Calculated properties

Al5PAs3Sb (C222) (C2 order with 40% unlike pairs) was studied in GFN1-xTB (tight binding) (remark: doubtful: a label or description may not fit the structure that was computed), where its energy per atom referenced to the Imm2-ordered phase with 20% unlike pairs equals -1.791 meV per atom.